{"compound": "bare Cu(100)", "system": "ordered monolayer of the alkyne C14H26 (R-C≡CH → RCC* + ½ H2, R = dodecyl)", "method": "r2SCAN+rVV10 on rev-vdW-DF2 geometries", "remark": "this kind of calculation missed its lab check", "coverage Γ of lowest E per molecule (tested at 3.94, 4.51 and 5.26) [molecules/nm²]": 3.94}
{"compound": "pristine (110) facet of Mo", "system": "ordered monolayer of the phosphonic acid C4H11O3P (R-PO(OH)2 → RPO3* + H2, R = butyl)", "method": "r2SCAN+rVV10 on rev-vdW-DF2 geometries", "remark": "this kind of calculation missed its lab check", "coverage Γ of lowest E per molecule (tested at 3.58, 4.09 and 4.77) [molecules/nm²]": 3.58}
{"compound": "bare (001)-oriented monoclinic HfO2 surface", "system": "ordered monolayer of the phosphonic acid C6H7O3P (R-PO(OH)2 → RPO3H* + H*, R = phenyl, H* on a surface anion)", "method": "BEEF-vdW on rev-vdW-DF2 geometries", "remark": "this kind of calculation missed its lab check; at one density or more, includes a rearrangement of the surface; at one density or more, protons moved, so the layer isn't quite the equation's product", "surface density that minimises the energy per molecule, of the two values 2.53 and 3.79 [molecules/nm²]": 2.53}
{"compound": "hydroxylated α-Al2O3(0001), with 15.3 bridging OH per nm²", "system": "ordered monolayer of the silanetriol C6H8O3Si (O-H* + R-Si(OH)3 → O-Si(OH)2R* + H2O, R = phenyl)", "method": "rev-vdW-DF2", "remark": "this kind of calculation missed its lab check; the silanes aren't cross-linked", "surface density that minimises the energy per molecule, of the two values 3.41 and 5.11 [molecules/nm²]": 3.41}